Q: What does PBEsol give for a neutral Al vacancy (site 1 of 5) in Al7 Ba2 Zn1 (space group P-4m2, #115) (calculated in a cell of 40 atoms)?
A: The density of states N(E) averaged over approximately EF ± 0.4 eV is 0.347 states/eV per atom.

Q: What does HISS give for a neutral O vacancy (next to 1 Nb and 1 W) in Nb1 O10 V1 W2 (space group P4mm, #99) (calculated in a cell of 28 atoms) (remark: doubtful)?
A: The calculated maximum bandgap in the neighbourhood of the Fermi energy is 1.165 eV.

Task: estimate the PBEsol result for a neutral Hg vacancy in a sheet of mercuric iodide (calculated in a cell of 24 atoms) (remark: doubtful).
Answer: ionization energy 6.19 eV

Q: What does r2SCAN give for Pb substituting for Sr in O8 Sr6 Ta1 (space group Fm-3m, #225) (sublattice concentration 1/12)?
A: The average distance from the impurity site to the 6 nearest atoms is 2.800 Å and the volume change per atom is 0.451 %.

Task: estimate the r2SCAN+D4 result for the (11-20) surface of ordered Ga0.75Al0.25N (space group R3m, #160) (film 7.9 angstroms in thickness).
Answer: ionization energy 5.82 eV

Task: estimate the r2SCAN result for Ir substituting for Fe (next to 8 Fe) in Fe3Si (space group Fm-3m) (1 in 24).
Answer: density of states N(E) averaged over approximately EF ± 0.4 eV 0.739 states/eV per atom, electron spin polarization in an energy window around EF -46.07 %, total magnetic moment per cell 52.44 μ_B and maximum site-projected spin moment 2.684 μ_B

Q: What does PBEsol give for a slab cut parallel to the (001) plane of Cr1 Rh2 (≈11 Å thick, Cr → Mo substitution at the outermost Cr sites)?
A: The work function is 5.00 eV.

Q: What does r2SCAN give for the (100) surface of YRhPO (space group P4/nmm) (7.8 Å film)?
A: The mean distance to the closest neighbouring atom is 2.218 Å, the distance between the top and bottom atomic planes of the slab is 6.079 Å and the shortest interatomic distance is 2.153 Å.

Q: What does SOGGA give for the (101) surface of Ti5ZnSb2 (space group I4/mcm) (11.4 Å film)?
A: The density of states N(E) averaged over approximately EF ± 0.2 eV is 1.117 states/eV per atom.

Q: What does r2SCAN+D3(BJ) give for In2 N1 O2 P1 Zn2 (space group Pm, #6)?
A: The calculated band-gap energy is 0.00 eV.

Task: estimate the HSE06 result for a neutral Al-on-P antisite (site 2 of 4) in Ga2AlNP2 (space group Cm) (36-atom cell, from the pure elements) (remark: doubtful: it includes the strain energy of another functional's geometry).
Answer: formation energy E_f 2.43 eV

Task: estimate the HSE06 result for Al1 Ga2 P3 (space group C222, #21).
Answer: directional harmonic mean hole mass ⟨1/mh*⟩⁻¹ 0.269 mₑ